Calculated properties

| Crystal | Symmetry | System | Functional | Result |
|---|---|---|---|---|
| monoclinic In3Se2S2 | C2/m | -4.5% (001) biaxial strain | LDA | V/N 21.8 Å³ per atom |
| cubic MgGdCu2 | Fm-3m | - | SevenNet-l3i5 (machine-learned potential) | K0 67 GPa |
| hexagonal krypton | P6_3/mmc | under 3 GPa | optB86b-vdW | lowest zone-center optical phonon frequency (negative if imaginary) 47.41 cm-1 |
| GaAl3Sb4 | P-4m2 | - | PET-OMAD-S (machine-learned potential) | isotropic shear modulus μ (Hill approximation) 28.44 GPa; polycrystalline Young's modulus (Hill) 71.10 GPa; c11 91.16 GPa; c12 16.15 GPa; c13 34.63 GPa; c33 73.61 GPa |
| tetragonal BaPtTe | I4_1md | - | r2SCAN+SOC | V/N 29.1 Å³ per atom |
| tetragonal MgAg2SiSe4 | I-42m | - | PBEsol | electron band mass 0.11 m_e |
| orthorhombic ordered PbSe0.6Te0.4 | Immm | under 4 GPa | LDA | lowest zone-center optical phonon frequency (negative if imaginary) 20.34 cm-1 |
| SnGe2N4 | Imma | - | PET-OMat-S (machine-learned potential) | lowest zone-center optical phonon frequency (negative if imaginary) 104.8 cm-1; direction-averaged lattice contribution to the thermal conductivity at 300 K 20.96 W/(m K); orientation-averaged phonon thermal conductivity at 300 K for isotopically pure material 21.91 W/(m K) |